Computed values

perovskite SrHfO$_{3}$ with 2 In substituting for Hf and 1 O vacancy per 8 formula units, lowest-energy configuration found, zero stress, space group Pm by r2SCAN+rVV10 (remark: not checked against measurements) → ECN of Hf 6, largest Hf displacement magnitude u$_{max}$ from ideal positions 0.04 angstrom, ⟨In–X⟩ bond length 2.093 angstrom, shortest nearest-neighbour bond length at In sites 2.027 angstrom, ECN of In 5, largest In displacement magnitude u$_{max}$ from ideal positions 0.10 angstrom
ZB Al$_{0.75}$Sc$_{0.25}$N containing 8.33% calcium and 8.33% hafnium (cation basis), cell and ions relaxed to zero stress, single Al$_{28}$Sc$_{12}$Hf$_{4}$Ca$_{4}$N$_{48}$ SQS cell by r2SCAN+rVV10 → effective coordination number (ECN) of Hf 3.9, mean interatomic distance from Hf to its bonded neighbors 2.045 angstrom, effective coordination number (ECN) of N 3.7, mean interatomic distance from N to its bonded neighbors 1.969 angstrom